Computed values

DFT-PBEsol predicts that monoclinic Co$_2$Ag$_2$Si$_3$Ge [Pm] has a density of states within about 0.4 eV of the Fermi level of 0.402 states/eV per atom.

PET-OMat-S (machine-learned potential) predicts that In4Al2P3As3 [Cm] has a shear modulus (Hill average) of 31.42 GPa, a Young's modulus (Hill average) of 79.97 GPa, a highest zone-centre vibration of the computed cell of 385.6 cm⁻¹, a Poisson's ratio (Hill average) of 0.273, a Vickers hardness (empirical estimate) of 4.744 GPa and a longitudinal speed of sound in a polycrystal of 4.757 km/s.

HSE06@PBE gives GaAlN2 [P3m1] a calculated band gap of 3.99 eV.

vdW-DF-C09 gives orthorhombic LuGaB$_4$ [Cmmm] a calculated band gap of 0.00 eV.